First-principles data

| crystal | space group | method | r2SCAN-calculated ε_inf |
|---|---|---|---|
| HgWO4 | C2/c | r2SCAN meta-GGA | 4.69 |
| Ti3Mg8SiO16 | P-4m2 | r2SCAN meta-GGA | 3.41 |
| orthorhombic silicon diphosphide | Pnma | r2SCAN meta-GGA | 7.85 |
| Bi2BaO6 | P-31m | r2SCAN meta-GGA | 3.97 |